Simulation summary

an isolated Ir adatom on Mo(211) was studied in PBEsol (remark: the same calculation in r2SCAN+rVV10 missed its lab check on metal adatoms), where its adsorption energy from the free atom (negative if bound) equals -8.399 eV.
Within PBEsol, an isolated Mo adatom on Cu(111) (remark: the same calculation in r2SCAN+rVV10 missed its lab check on metal adatoms) is found to have an adsorption energy from the free atom (negative if bound) of -2.866 eV.
Within rev-vdW-DF2, a single W adatom on monolayer MoTe2 (remark: the same calculation in r2SCAN+rVV10 missed its lab check on metal adatoms; the adatom is metastable, as it's lower once it enters or rearranges the surface) is found to have an adsorption energy from the free atom (negative if bound) of -1.748 eV.
a lone Ru adatom on an Ta-doped Ru(0001) surface (1/4 of top-layer sites substituted) was studied in RPBE (remark: the same calculation in r2SCAN+rVV10 missed its lab check on metal adatoms; functionals disagree on its spin; the added element's arrangement is assumed), where its adsorption energy from the free atom (negative if bound) equals -5.069 eV.